Calculated properties

r2SCAN+rVV10 predicts that iron incorporated on the tin sublattice in alpha-OSn in P4/nmm has a shortest Fe–O bond length, q = 0 of 1.99 Å and a displacement of Fe from the lattice site in charge state 0 of 0.61 Å.
r2SCAN gives interstitial iron in rhombohedral GaInO4Zn in R3m a shortest Fe–O bond length, q = +2 of 2.00 Å and a shortest Fe–O bond length, q = +1 of 1.86 Å.
DD-RSH-CAM gives interstitial iron in cuprite Cu2O (remark: this charge state isn't settled) a shortest Fe–O bond length, q = +1 of 1.89 Å.
DD-RSH-CAM predicts that Fe on Mg's site in MgO in Fm-3m has a shortest Fe–O bond length, q = -1 of 2.22 Å and a displacement of Fe from the lattice site in charge state -1 of 0.00 Å.